Within rev-vdW-DF2, CNC(CH₂)NC* → CH₂CNC* + CN* on Ni(111) (remark: this method missed its lab check) is found to have a forward barrier Ea,fwd, referenced to the adsorbed reactant of 1.44 eV.
Within DFT-PBEsol, the fcc Cu Σ5 (430)/(100)[001] ATGB (remark: not checked against measurements) is found to have an interfacial work of separation of 2.94 J/m2.
Y-doped, O-deficient tetragonal Hf₀.₅Zr₀.₅O₂ (P42/nmc) with Y on 12.5% of cation sites and compensating vacancies on 3.12% of O sites (0 GPa, Hf₁₄Zr₁₄Y₄O₆₂ quasirandom supercell, single configuration) was studied in r2SCAN+rVV10 (remark: this method missed its lab check), where its energy relative to the polar orthorhombic Pca2_1 phase equals -16.7 meV per formula unit.
the gas-phase dissociative ionization e⁻ + La(SiH3)Cl2 → LaCl2 + SiH3⁺ + 2 e⁻ was studied in r2SCAN-D4//ωB97X-D3(BJ) (remark: not checked against measurements), where its thermodynamic energy threshold E_thr at 0 K equals 10.53 eV.
Within optB88-vdW//rev-vdW-DF2, the formation of MoO* and H₂O* from MoO(OH)* and H* on the (001) facet of β-Mo₂N terminated by both molybdenum and nitrogen (remark: this method puts whole depositions too far uphill) is found to have a surface reaction energy ΔE, each adsorbate in its own cell of 1.97 eV.
CH2CN adsorbed on Co(0001) was studied in r2SCAN+rVV10//rev-vdW-DF2 (remark: the same calculation in rev-vdW-DF2 missed its lab check), where its formation energy w.r.t. CH₄(g) + NH₃(g) + H₂(g) equals 2.96 eV.
Within DFT-r2SCAN, the complex formed by a carbon atom occupying an aluminum lattice site and a vacancy on the aluminum sublattice in alpha-Al₂O₃ (C3-symmetric defect with net charge -3) is found to have an average C–O bond length over 3 bonds to the defect C of 1.387 Å and a total spin magnetic moment of 1 μB.
An O atom (bonded to 1 In, 1 Ga and 1 Zn at 1.83 to 2.12 Å) in amorphous InGaZnO4 of low density (5.53 g/cm³) (defect-free, quenched sample 5) was studied in LAK on r2SCAN geometries (remark: such values missed their lab check; a learned potential made the glass), where its ¹⁷O quadrupolar coupling constant C_Q equals 4.78 MHz.
Sn in place of one Al atom in the top plane of the Al-terminated γ-TiAl(110) surface (indices of the four-atom cell) was studied in r2SCAN+rVV10 on rescaled rev-vdW-DF2 geometries (remark: the same calculation in rev-vdW-DF2 missed its lab check on pure metals; the slab may have a lower magnetic state), where its substitution energy E_sub (Sn from solid α-Sn, Al to solid Al) equals -0.53 eV and its seg. energy (ref. like site at depth 5.5 Å, negative favors this site) equals -0.75 eV.
Within r2SCAN+rVV10, the reaction SiCl4(g) + H* → SiCl3* + HCl(g) (exchange with a surface group; the two bonds swap partners) at a surface Si atom on H/Si(110) (1.25 nm² supercell) (remark: not checked against measurements) is found to have an E_ads of the unreacted molecule (negative = bound) of -0.29 eV, a reaction energy with both reactants and products at infinite separation of 0.77 eV, an energy change from separated reactants to products still adsorbed on the surface of 0.56 eV and an E_des (product) of 0.21 eV.
Within B2GP-PLYP-D3(BJ)//ωB97X-D3(BJ), dissociative electron ionisation of an isolated TiF₂Cl molecule into TiFCl⁺, atomic fluorine and 2 outgoing electrons (remark: not checked against measurements) is found to have a thermodynamic energy threshold E_thr at 0 K of 14.20 eV.
an isolated neutral Fe–Sr atom pair (lowest unrestricted SCF solution located) was studied in scalar-relativistic r2SCAN, where its twice the total spin projection (2S_z) at 0.8 Å equals 0.00, its twice the total spin projection (2S_z) at 0.9 Å equals 0.00, its twice the total spin projection (2S_z) at 1 Å equals 0.00, its twice the total spin projection (2S_z) at 1.1 Å equals 0.00, its twice the total spin projection (2S_z) at 1.2 Å equals 0.00 and its twice the total spin projection (2S_z) at 1.3 Å equals 0.00.
Within DFT-r2SCAN, Y on the Al site of an amorphous Al₂O₃ film stacked between Mo(110) electrodes (2.7 Å off the electrode's outermost plane at interface 1, site: 4 O, 8.9×10¹³ per cm²) (remark: one site in one model) is found to have a number of electrons the electrode gains from the defect, from Bader analysis of -0.28, a minimum bond length at the Y atom (Y–O bond) of 2.16 Å and a charge state of the Y atom by Bader charge partitioning of 2.17 e.
Within HSE06 (partly with r2SCAN force constants) + T-matrix and Boltzmann transport, a zinc atom occupying a carbon lattice site in 4H-CSi (4H polytype, hexagonal carbon site, q = +1, 3 unpaired spins, without phonon-carrier scattering, defect density 1e20 cm⁻³) (remark: the same calculation in r2SCAN missed its lab check on dopants that give free carriers; leaves out scattering by the defect's spin or reorientation; from a small supercell, whose images affect the defect strongly) is found to have an average inverse relaxation time for phonon-defect scattering at 2 THz (mass term only) of 0.29 ns⁻¹, an average inverse relaxation time for phonon-defect scattering at 3 THz (mass term only) of 1.8 ns⁻¹, an average inverse relaxation time for phonon-defect scattering at 4 THz (mass term only) of 7.8 ns⁻¹, an average inverse relaxation time for phonon-defect scattering at 6 THz (mass term only) of 120 ns⁻¹, an average inverse relaxation time for phonon-defect scattering at 8 THz (mass term only) of 120 ns⁻¹ and an average inverse relaxation time for phonon-defect scattering at 12 THz (mass term only) of 56 ns⁻¹.
Within DFT-HSE06, monoclinic (P21/c) Hf0.5Zr0.5O2 with Sr on 9.38% of the cation sites and compensating vacancies on 4.69% of the O sites (stress-free, one quasi-random Zr15Hf14Sr3O61 cell) (remark: not checked against measurements) is found to have a direction-averaged optical permittivity of 4.24.
the gas-phase dissociation InH2(NHtBu) → InH(NHtBu) + H was studied in PBE0-D3(BJ)//ωB97X-D3(BJ) (remark: not checked against measurements), where its BDE(0 K) equals 2.91 eV.